When Ag3I2ClBr6 in C2/m, monoclinic is calculated with PBEsol0, the calculated minimum vertical band gap is 2.010 eV. We ran hybrid DFT (HSE06) on PbSrInSbO6 in F-43m, cubic and found that its mass density is 7.661 g cm⁻³, its average nearest-neighbor distance is 2.164 Å, its cell length a is 8.163 Å and its avg. NN distance at the In site (6 neighbors) is 2.117 Å.